At the r2SCAN level, GdMoO₄F (P2₁/c, no. 14) shows an E_f of -3.03 eV/atom. At the r2SCAN level, Ba₂(NO₃)(OH)₃ (P6̄2m, no. 189) shows an E_f of -1.67 eV/atom. At the r2SCAN+U level, Ag5Co2F12 (C2/m) shows an E_f of -1.62 eV/atom. At the r2SCAN level, SrRu₃O₁₂ (R3c, no. 161) shows an E_f of -1.04 eV/atom. At the r2SCAN level, cubic perovskite rubidium magnesium fluoride shows an E_f of -3.54 eV/atom. At the r2SCAN level, Ca₆SeS₅ (C2/m, no. 12) shows an E_f of -2.43 eV/atom. According to r2SCAN, gadolinium oxyselenide (P3̄m1, no. 164) has an E_f of -3.34 eV/atom. At the r2SCAN level, Sr₃ZnPdO₆ (R3̄c, no. 167) shows an E_f of -2.20 eV/atom. As measured, PbSO3 (phase not stated) has a formation enthalpy of -669.9 kJ/mol (298 K). According to r2SCAN, PbSO3 (P21/m) has an E_f of -1.40 eV/atom. At the r2SCAN+rVV10 level, YSbSe3 (P21/m) shows an E_f of -1.21 eV/atom. According to r2SCAN, NaBaScSi₂O₇ (P2₁/m, no. 11) has an E_f of -3.20 eV/atom. At the r2SCAN level, double perovskite Ca₂GaTaO₆ shows an E_f of -3.05 eV/atom. According to r2SCAN, KGaP₄O₁₂ (C2/m, no. 12) has an E_f of -2.34 eV/atom. Experiment gives VS (P63/mmc) a formation enthalpy of -188 kJ/mol (B8, 298 K). According to r2SCAN, vanadium monosulfide (P6₃/mmc, no. 194) has an E_f of -1.32 eV/atom. At the r2SCAN level, Zn₃Al₂S₆ (R3, no. 146) shows an E_f of -1.10 eV/atom. At the r2SCAN level, SrGe(PO₄)₂ (C2/c, no. 15) shows an E_f of -2.55 eV/atom.